Simulation summary

the reaction CH2CHCHC* → CHCHCHC* + H* on Co(0001) was studied in optB88-vdW//rev-vdW-DF2 (remark: the same calculation in rev-vdW-DF2 missed its lab check), where its reaction barrier measured from the adsorbed reactant equals 0.54 eV.
Mo(NH2)(PF3)3_ads → Mo(NH2)(PF3)2_ads + PF3_ads on Mo2N(001) (β phase, Mo/N surface termination) was studied in r²SCAN+rVV10//rev-vdW-DF2 (remark: the same calculation in rev-vdW-DF2 missed its lab check; further bonds break past the saddle), where its reaction barrier measured from the adsorbed reactant equals 0.94 eV.
C2H4* → CH2CH* + H* on Al/Cu-terminated η2-CuAl(001) (axes b < c < a) was studied in RPBE//rev-vdW-DF2, where its reaction barrier measured from the adsorbed reactant equals 1.41 eV and its ETS − E(gas-phase reactant) equals 0.60 eV.
the surface reaction Al(CH3CH(CH2)CH3)2Cl(ads) → Al(CH3CH(CH2)CH3)Cl(ads) + CH3CH(CH2)CH3(ads) on NiAl(100) with Al termination was studied in r²SCAN+rVV10//rev-vdW-DF2 (remark: the same calculation in rev-vdW-DF2 missed its lab check), where its reaction barrier measured from the adsorbed reactant equals 0.35 eV and its ETS − E(gas-phase reactant) equals -2.06 eV.
Within r²SCAN+rVV10//rev-vdW-DF2, the reaction Mo(CH2CHCH2)Cp(CO)2* → Mo(cyclo[CCHCHCHCH])(CH2CHCH2)(CO)2* + H* on Mo(110) precovered with 9.1 NH per nm² (surface cell area 1.75 nm²) (remark: the same calculation in rev-vdW-DF2 missed its lab check on clean surfaces' barriers; the layer has a lower arrangement that the search missed; the barrier may be too high, as the path starts above the reactants' lowest state; the layer rearranges into a higher form than its reference, and a lower one may exist) is found to have a reaction barrier measured from the adsorbed reactant of 2.61 eV, an ETS − E(gas-phase reactant) of -0.98 eV and a transition-state destabilisation relative to the clean surface, both energies referenced to the gas (positive = less stable) of 3.67 eV.
Within rev-vdW-DF2, the reaction CH3C(C)(CH2)NH2* → CH3C(CH2)NH2* + C* on Pt(111) (remark: this method missed its lab check) is found to have a reaction barrier measured from the adsorbed reactant of 0.63 eV.
Within r²SCAN+rVV10//rev-vdW-DF2, the reaction Rh(CH2CHCHCH2)(Cp)* → Rh(CH2CHCCH2)(Cp)* + H* on Rh(111) precovered with 10.2 O per nm² (1.57 nm² cell) (remark: the same calculation in rev-vdW-DF2 missed its lab check on clean surfaces' barriers; an adsorbate's ring lies on the surface, and has nearly left its metal; the slab's lower magnetic state isn't used) is found to have a reaction barrier measured from the adsorbed reactant of 1.68 eV.
the reaction CoCl2* → CoCl* + Cl* on Co/Si-terminated CoSi(100) precovered with 15.4 H per nm² (1.17 nm² cell) was studied in RPBE//rev-vdW-DF2 (remark: the barrier may be too high, as the path starts above the reactants' lowest state), where its reaction barrier measured from the adsorbed reactant equals 0.63 eV, its ETS − E(gas-phase reactant) equals -0.87 eV and its transition-state destabilisation relative to the clean surface, both energies referenced to the gas (positive = less stable) equals 1.24 eV.